Computed values

Task: estimate the one-shot HSE06 on r2SCAN+rVV10 orbitals and geometries result for a free film of polar orthorhombic (Pmn21) HfO2 (with water at a chemical potential of -1.0 eV from a free molecule's energy at 0 K, from bulk and surface energies alone) (remark: the same calculation in r2SCAN+rVV10 missed its lab check; rough under about 2 nm).
Answer: thickness below which it is more stable than the monoclinic (P21/c) phase (at that phase's density) 0.51 nm